DFT results

[HSE06] Rb2AgSb (Cmcm): theoretical band gap = 1.77 eV
[PBE] LuPt2 (Fd-3m): theoretical band gap = 0.00 eV
[r²SCAN] KAu3Cd2 (P6/mmm): theoretical band gap = 0.00 eV
[r2SCAN+U] Li2TiV2O6 (C2/m): theoretical band gap = 1.27 eV